Computed values

Task: estimate the transition-state theory on HSE06-D3(BJ)//r2SCAN+rVV10 result for the reaction O-SiH2(NHtBu)* + H2O2 → O-SiH(NHtBu)(OH)* + H2O (oxidant's insertion; following O-H* + SiH2(NHtBu)2 → O-SiH2(NHtBu)* + tBuNH2; the grafted Si is bonded to one O of the surface) on α-cristobalite SiO2(101) with 4.9 single silanols per nm² (1.63 nm² cell) (remark: not checked against measurements).
Answer: log10 surface reaction rate constant (s⁻¹, from the adsorbed state, 300 °C) -1.7 and log10 surface reaction rate constant (s⁻¹, from the adsorbed state, 400 °C) 0.3